DFT results

Formula; Symmetry; Case; Functional; Remark; ΔHf [eV/atom]; lab value
MnBiO2F2; C2/c, no. 15; -; PBE+U; -; -2.29; -
Nb5TaAs3P3; Cm, no. 8; -; PET-OMat-S (machine-learned potential); -; -0.81; -
Na2MnFeF6 (sodium manganese iron fluoride); C2/m, no. 12; -; r²SCAN; "not the ground state; doubtful: it includes the strain energy of another functional's geometry"; -2.76; -
VSi5C6; P3m1, no. 156; -; PET-OMat-S (machine-learned potential); -; -0.15; -
SnC (tin carbide); P-6m2, no. 187; -; LDA; doubtful: it includes the strain energy of another functional's geometry; 1.59; -
cubic K2SnBr6; Fm-3m; -; GGA-PBEsol; -; -1.34; K2SnBr6 (phase not stated): formation enthalpy -1218 kJ/mol (298 K)
ordered GaTa0.5Nb0.5O4; I-4m2, no. 119; -; MACE-MPA-0 (machine-learned potential); -; -2.41; -
Ce2NiSi3 (cerium nickel silicide); P-6m2, no. 187; -; PET-OMat-S (machine-learned potential); -; -0.72; -
Mo2CSi; R-3m, no. 166; -; r²SCAN; -; -0.06; -
CaBSiN; P4/nmm; -; GGA-PBEsol; -; -0.66; -
In4N3Sb; Pmm2, no. 25; -; GGA-PBEsol; -; 0.14; -
GeAsSe; -; two-dimensional crystal; revPBE; doubtful: it includes the strain energy of another functional's geometry; -0.19; -
GaTi6BSb; P-6, no. 174; -; LDA; -; -0.56; -
antifluorite SnMg2; Fm-3m, no. 225; -; r²SCAN; -; -0.26; formation enthalpy -74 kJ/mol (fluorite structure, relative to gray tin)
Ta-Mo-Ir-Co compound TaMoIrCo5; Amm2, no. 38; -; r²SCAN; doubtful: it includes the strain energy of another functional's geometry; -0.09; -
orthorhombic MgSiN2; Pna21; -; r²SCAN; doubtful: it includes the strain energy of another functional's geometry; -1.42; -